Simulation summary

compound, space group, system, theory, remark, result
LiRh2Ga3, P-3m1, (01-11) surface, DFT (PBEsol), -, vacuum work function 3.96 eV
tetragonal ordered Ge₀.₅Si₀.₅S₂, I4̄, -, Boltzmann equation in the hybrid HSE06, -, "relative coherence contribution to the lattice thermal conductivity at room temperature (BTE, HSE06) 1.00 %; lattice thermal conductivity anisotropy ratio κ_max/κ_min at room temperature (BTE, HSE06) 1.26; lattice contribution to the thermal conductivity at room temperature, minimized over direction (Boltzmann equation, HSE06 hybrid functional) 9.14 W m-1 K-1; HSE06-BTE average phonon linewidth normalized by frequency at room temperature 0.70 %; average lattice thermal conductivity at room temperature from the Boltzmann transport equation (HSE06) 9.94 W m-1 K-1; directionally averaged HSE06 κL at room temperature with 20 nm grains 3 W m-1 K-1"
orthorhombic Co₃P, Cmcm, -, DFT (r2SCAN), -, calculated band gap 0.00 eV
KLaCd2Te2S2, P-3m1, -, r2SCAN+rVV10, -, enthalpy of formation -1.32 eV/atom
tetragonal ordered AlAs₀.₂P₀.₈, I4̄, carriers: electrons, "PBEsol, with HSE06's band energies", -, "acoustic-mode share of the resistance to electron transport, to the nearest 5 percent 15 %; electron density-of-states effective mass (HSE06) 0.74 m₀; valley factor for n-type carriers 3.3"
Co3Zn, Pm-3m, -, DFT (r2SCAN), -, enthalpy of formation 0.07 eV/atom
tetragonal Mg₁₁NiO₁₂, P4/mmm, "temperature: 300, grain: 20", "Boltzmann equation in PET-OMat, on a structure that the potential relaxed and DFT didn't", -, "mean phonon thermal conductivity κph at room temperature from the Peierls-Boltzmann equation with a learned interatomic potential 25.06 W m-1 K-1; average lattice thermal conductivity without isotope scattering at room temperature from the Boltzmann transport equation with a machine-learned interatomic potential 26.66 W m-1 K-1; average fractional linewidth Γ/ω at room temperature from the phonon BTE with an ML potential 1.05 %; Γ_4ph/Γ_total of heat-carrying modes (300 K, BTE, ML potential) 8.8 %; mean free path above which phonons carry half of the heat at room temperature (Boltzmann transport, machine-learned potential) 26.4 nm; orientationally averaged lattice thermal conductivity κ_lat with grain-boundary scattering (d = 20 nm, T = 300 K, ML potential, BTE) 10.59 W m-1 K-1"
tetragonal Re₄Al₃, P4/nmm, -, DFT (r2SCAN), -, B0 252 GPa
hexagonal MoZn₂ (101̄2), P6₃/mmc, -, DFT (PBEsol), -, surface energy σ 2.15 J/m²
orthorhombic CdZn₅Se₃S₃, Pmm2, -, hybrid DFT (HSE06), -, enthalpy of formation -0.88 eV/atom
orthorhombic Y₂W₃O₁₂, Pba2, -, "r2SCAN0, of the electrons alone, at long wavelengths", -, optical refractive index 1.697; birefringence Δn 0.037
Cu2ZnTiTe4, P-42m, "temperature: 900, bands: hse06, carriers: holes, doping: 19", strained cells' stresses (r2SCAN), -, longitudinal modulus used as AMSET input 58 GPa
WBO3, R-3c, -, DFT (r2SCAN), -, density 8.03 g/cm^3; decomposition energy (negative if stable) 326 meV atom⁻¹; E_coh per atom 6.43 eV/atom
orthorhombic NaNi₂O₄, Imma, -, r2SCAN+U, -, "r2SCAN+U BTE phonon MFP at 50% thermal conductivity accumulation at room temperature 31.1 nm; Γ_4ph/Γ_total of heat-carrying phonons at room temperature (r2SCAN+U, BTE) 2.9 %"
Gd₂Zr₂O₇ pyrochlore, -, -, DFT (r2SCAN), -, calculated band gap 3.55 eV
trigonal In₂TeO₆ (101̄1), P312, -, DFT (r2SCAN), may be polar, surface energy σ 1.22 J/m²
monoclinic TiNbTe₃, Cm, -, r2SCAN+D4, -, magnetic moment per atom 0.18 μB/atom
orthorhombic ZnBe₂S₃, Imm2, -, hybrid DFT (HSE06), -, mean atomic volume 16.0 Å³ per atom
tetragonal Mn₂BiTe, P4/nmm, -, DFT (r2SCAN), -, mean atomic volume 29.1 Å³ per atom
cubic Cu₇Cd₆, I4̄3m, -, DFT (r2SCAN), -, modulus of elasticity in shear 26.2 GPa; Young's modulus E 71.7 GPa
cubic BiAsO₃, P2₁3, -, "a calculation of effective masses (r2SCAN on HSE06's structure, without spin-orbit coupling)", -, splitting between the top two valence bands at the VBM 0.05 eV
orthorhombic Ca₂GaAlO₅, Ima2, -, DFT (r2SCAN), -, "maximum electromechanical coupling coefficient k_t² 1.6 %; maximum longitudinal piezoelectric strain coefficient 4.8 pC/N; maximum longitudinal piezoelectric constant e33 0.76 C/m2; max. clamped-film piezoelectric constant e31,f 0.89 C/m2; g33,max 35.5 mV m/N; maximum energy harvesting figure of merit e31,f²/ε 6.1 GPa"
CrTiTaO6, P42nm, -, DFT (r2SCAN), -, largest site-resolved magnetic moment 2.39 μB; Js 0.00 T; energy gain of the FM state over the most stable alternative spin configuration -5 meV per magnetic atom
tetragonal Hg₄BeTe₅, I4̄, -, hybrid DFT (HSE06), -, "calculated smallest direct band-gap energy Eg,dir 0.69 eV"
orthorhombic Mg₂BeS₃, Imm2, -, DFT (r2SCAN), -, B0 69 GPa
cubic SrGaO₃, Pm3̄m, -, "r2SCAN, Reuss's bound at 300 K", -, r2SCAN Reuss-averaged bulk modulus at room temperature 143.3 GPa
orthorhombic BaHfInP₃, Cmcm, -, DFT (r2SCAN), -, enthalpy of formation -0.93 eV/atom
rhombohedral ZnInNS, R3m, -, r2SCAN+rVV10, -, mean atomic volume 17.2 Å³ per atom
orthorhombic Sc₂ZnB₆, Pbam, -, DFT (r2SCAN), -, mean atomic volume 9.6 Å³ per atom
orthorhombic TiSnO₄, Cmmm, -, DFT (r2SCAN), -, enthalpy of formation -2.57 eV/atom
monoclinic Tl₂In₄GeSe₈, P2₁, -, a switching path (energies and Berry phases in r2SCAN), -, intrinsic ferroelectric switching field Esw 13.8 MV/cm
trigonal HfSeS, P3m1, -, hybrid DFT (HSE06), -, "minimum vertical separation between the two lowest conduction bands near the CBM (HSE06, up to 5 eV) 2.71 eV; HSE06 mean in-plane electron mass m*∥ 0.43 m₀"